DFT results

amorphous Al<sub>2</sub>O<sub>3</sub> with 7.2×10¹⁴ OH/cm², H2 adsorbed on a full inhibitor layer of CF3COOH (bound by CF3COOH + OH* → C2O2F3* + H2O; 3.6 per nm²), 1.11 nm² slab cell, gas phase at 10 Pa; transition-state theory on HSE06-D3(BJ)//r²SCAN+rVV10 (remark: r2SCAN+rVV10 missed its lab check on layers' densities and losses; one patch of a glass that a learned potential made; the slab has a lower form); log10(θ) at adsorption-desorption equilibrium for the intact molecule, 250 °C, reactions ignored -8.0
amorphous SiO2 with 4.1 OH per nm², (1-ethyl-1,4-cyclohexadiene)(ethylbenzene)ruthenium adsorbed on a full inhibitor layer of (dimethylamino)trimethylsilane (bound by SiMe3(NMe2) + H* → SiC3H9* + C2H7N; 2.8 per nm²), less one molecule per cell,, 1.45 nm² cell, gas at 10 Pa; transition-state theory on optB88-vdW//r²SCAN+rVV10 (remark: not checked against measurements; one patch of a glass that a learned potential made; the slab has a lower form; with estimated vibrations); log10(θ) at adsorption-desorption equilibrium for the intact molecule, 250 °C, reactions ignored -5.0
clean (110) surface of molybdenum, MoOCl4 adsorbed on a full inhibitor layer of acetic acid (bound by AcOH → C2H3O* + O* + ½ H2; 3.9 per nm²), 1.54 nm² slab cell, gas phase at 10 Pa; transition-state theory on rev-vdW-DF2//r²SCAN+rVV10 (remark: not checked against measurements; with estimated vibrations); log10(θ) at adsorption-desorption equilibrium for the intact molecule, 400 °C, reactions ignored -2.5
clean (0001) surface of ruthenium, tetrakis(dimethylamido)hafnium adsorbed on a full inhibitor layer of hexafluoroacetylacetone (enol) (bound by Hhfac → C5HO2F6* + ½ H2; 2.5 per nm²), less one molecule per cell,, 1.57 nm² slab cell, gas phase at 10 Pa; transition-state theory on optB88-vdW//r²SCAN+rVV10 (remark: not checked against measurements; with estimated vibrations); log10(θ) at adsorption-desorption equilibrium for the intact molecule, 250 °C, reactions ignored -2.2